InGeS3 (space group P-31m) | SevenNet-l3i5+D3(BJ) (machine-learned potential) (remark: without LO-TO splitting) | top optical phonon: 369 cm-1
tetragonal Pt₈V (space group I4/mmm, #139) | GGA-PBEsol (remark: without LO-TO splitting) | top optical phonon: 197 cm-1
hexagonal In₃Au₂PtY₃ (space group P6̄2m, #189) | MACE-MPA-0 (machine-learned potential) (remark: without LO-TO splitting) | top optical phonon: 151 cm-1
tetragonal Pt₂YCa (space group P4/mmm, #123) | GGA-PBEsol (remark: without LO-TO splitting) | top optical phonon: 235 cm-1
orthorhombic BiNiTe (space group Pmn2₁, #31) | MACE-MPA-0 (machine-learned potential) (remark: without LO-TO splitting) | top optical phonon: 196 cm-1
tetragonal RhNb₄Ta₃ (space group P4/mmm, #123) | PET-OMat-S (machine-learned potential) (remark: without LO-TO splitting) | top optical phonon: 214 cm-1
monoclinic Zr₅S₂ (space group C2/c, #15) | GGA-PBEsol (remark: without LO-TO splitting) | top optical phonon: 375 cm-1
orthorhombic GaBiO₃ (space group Pmc2₁, #26) | MACE-MPA-0+D3(BJ) (machine-learned potential) (remark: without LO-TO splitting) | top optical phonon: 626 cm-1
tetragonal Pt₈Ir (space group I4/mmm, #139) | PET-MAD-S 1.6 (machine-learned potential) (remark: without LO-TO splitting) | top optical phonon: 159 cm-1
Fe3PtNi3 (space group I4mm) | GGA-PBEsol (remark: doubtful: it relaxed to a cell whose proportions differ from the given one's by over 8%; without LO-TO splitting) | top optical phonon: 302 cm-1
Ni2CuSn4 (space group R-3m) | GGA-PBEsol (remark: without LO-TO splitting) | top optical phonon: 231 cm-1
trigonal Co₃MoSi₅ (space group P3m1, #156) | MACE-MPA-0 (machine-learned potential) (remark: without LO-TO splitting) | top optical phonon: 347 cm-1
tetragonal CuKFCl₂ (space group I4/mcm, #140) | GGA-PBEsol (remark: without LO-TO splitting) | top optical phonon: 442 cm-1
rhombohedral Zn₃Au₃Ti (space group R3̄, #148) | GGA-PBEsol (remark: without LO-TO splitting) | top optical phonon: 220 cm-1
tetragonal WTa₄C₅ (space group I4/mmm, #139) | GGA-PBEsol (remark: without LO-TO splitting) | top optical phonon: 686 cm-1
Ti4CoAg (space group P4/mmm) | MACE-MPA-0 (machine-learned potential) (remark: without LO-TO splitting) | top optical phonon: 298 cm-1
tetragonal RhIr₂Fe (space group I4̄m2, #119) | PET-OMat-S (machine-learned potential) (remark: without LO-TO splitting) | top optical phonon: 218 cm-1
trigonal Bi₅Au₃Sb (space group P31m, #157) | GGA-PBEsol (remark: without LO-TO splitting) | top optical phonon: 141 cm-1
SrCa8Bi6 (space group R-3) | PET-OMAD-S (machine-learned potential) (remark: without LO-TO splitting) | top optical phonon: 202 cm-1
rhombohedral Zn₂Hg₂CdSe₅ (space group R3m, #160) | PET-MAD-S 1.6 (machine-learned potential) (remark: without LO-TO splitting) | top optical phonon: 224 cm-1
Y2RhZn6 (space group P-3m1) | GGA-PBEsol (remark: without LO-TO splitting) | top optical phonon: 240 cm-1
monoclinic Sn₃Pd₂Sr₃ (space group C2/m, #12) | GGA-PBEsol (remark: without LO-TO splitting) | top optical phonon: 202 cm-1
monoclinic MoLaO₄ (space group C2/c, #15) | GGA-PBEsol (remark: without LO-TO splitting) | top optical phonon: 763 cm-1
cubic AgPdZrMg (space group F4̄3m, #216) | EAM (force field) (remark: without LO-TO splitting) | top optical phonon: 288 cm-1